Simulation summary

PBEsol ΔSCF on r2SCAN+rVV10 geometries run on gaseous (tert-butyl)tris(dimethylamido)tin (Sn(tBu)(NMe2)3), Sn atom (bonded to 3 N and C), isolated molecule finished: core-level Sn 3d5/2 binding-energy shift (relative to Sn bonded to 4 C in gaseous SnMe4) = -0.09 eV
r2SCAN ΔSCF on r2SCAN+rVV10 geometries run on pristine Mo(110), Sn atom (bonded to 4 N, and to 2 Mo of the surface) of intact adsorbed Sn(NMe2)4, areal coverage of 0.89 per square nanometer (remark: not checked against measurements; at best metastable, as a reacted form is lower) finished: core-level Sn 3d5/2 binding-energy shift (relative to Sn bonded to 4 N in gaseous Sn(NMe2)4, after adding the adsorbate-free surface's work function) = -1.35 eV, initial-state part of the Sn 3d5/2 shift (relative to Sn bonded to 4 N in gaseous Sn(NMe2)4, after adding the adsorbate-free surface's work function) = 0.96 eV, final-state (screening) part of the Sn 3d5/2 shift (relative to Sn bonded to 4 N in gaseous Sn(NMe2)4, after adding the adsorbate-free surface's work function) = -2.31 eV
HSE06 ΔSCF on r2SCAN+rVV10 geometries run on amorphous InGaZnO4 with 6.9 OH per nm², Sn atom (bonded to 4 N, and to O of the surface) of intact adsorbed Sn(NMe2)4, coverage 0.86 per nm² (remark: not checked against measurements; one small patch, and a learned potential made the glass; the surface is metastable, as it has a lower form; at best metastable, as a reacted form is lower) finished: core-level Sn 3d5/2 binding-energy shift (relative to Sn bonded to 4 N in gaseous Sn(NMe2)4) = 0.42 eV
PBEsol ΔSCF on r2SCAN+rVV10 geometries run on (101) face of alpha-cristobalite SiO₂ carrying 4.9 hydroxyls per square nanometre as single silanols, Sn atom (bonded to 4 O, and to 2 O of the surface) of intact adsorbed Sn(OMe)4, areal coverage of 0.61 per square nanometer (remark: not checked against measurements) finished: core-level Sn 3d5/2 binding-energy shift (relative to Sn bonded to 4 O in gaseous Sn(OMe)4) = -0.26 eV
PBEsol ΔSCF on r2SCAN+rVV10 geometries run on clean (010) face of orthorhombic NiSi (Pnma, shortest axis b), Sn atom (in Cl2Sn; bonded to 2 Cl, and to Si of the surface) of reacted SnCl4 (split into Cl2Sn (on Ni and Si) and 2 × Cl (on Si)), areal coverage of 0.89 per square nanometer (remark: not checked against measurements; the thin slab distorts; the surface is metastable, as it has a lower form; other products may be lower) finished: ΔBE(Sn 3d5/2) vs. Sn bonded to 4 Cl in gas-phase SnCl₄, after adding the work function Φ of the adsorbate-free surface = -4.40 eV
RPBE ΔSCF on r2SCAN+rVV10 geometries run on clean (100) surface of TiN, Sn atom (in C6H18N3Sn; bonded to 3 N, and to Ti of the surface) of reacted Sn(NMe2)4 (split into C6H18N3Sn (on Ti) and C2H6N (on Ti)), areal coverage of 0.86 per square nanometer (remark: not checked against measurements; other products may be lower) finished: core-level Sn 3d5/2 binding-energy shift (relative to Sn bonded to 4 N in gaseous Sn(NMe2)4, after adding the adsorbate-free surface's work function) = -2.56 eV
r2SCAN ΔSCF on r2SCAN+rVV10 geometries run on bare Ru(0001), Sn atom (bonded to 4 N, and to 2 Ru of the surface) of intact adsorbed Sn(NMe2)4, coverage 0.99 per nm² (remark: not checked against measurements; partly dissociated, with a bond stretched by over 18%; at best metastable, as a reacted form is lower) finished: core-level Sn 3d5/2 binding-energy shift (relative to Sn bonded to 4 N in gaseous Sn(NMe2)4, after adding the adsorbate-free surface's work function) = -1.26 eV, initial-state part of the Sn 3d5/2 shift (relative to Sn bonded to 4 N in gaseous Sn(NMe2)4, after adding the adsorbate-free surface's work function) = 1.12 eV, final-state (screening) part of the Sn 3d5/2 shift (relative to Sn bonded to 4 N in gaseous Sn(NMe2)4, after adding the adsorbate-free surface's work function) = -2.38 eV
RPBE ΔSCF on r2SCAN+rVV10 geometries run on gaseous tetramethoxotin (Sn(OMe)4), Sn atom (bonded to 4 O), isolated molecule finished: core-level Sn 3d5/2 binding-energy shift (relative to Sn bonded to 4 C in gaseous SnMe4) = 1.48 eV